Computed values

DFT-r2SCAN predicts that Mn incorporated on the Mg sublattice in Mg<sub>2</sub>PdZn<sub>5</sub> in I4/mmm (1/8 substitution) has a mean distance between the dopant and its 12 nearest neighbours of 2.728 angstrom and a ΔV/V (per-atom volumes) of -0.945 %. DFT-r2SCAN predicts that Hf incorporated on the Fe sublattice in L12 Fe<sub>3</sub>Pt (1/24 substitution) has a mean distance between the dopant and its 12 nearest neighbours of 2.774 angstrom and a ΔV/V (per-atom volumes) of 2.009 %.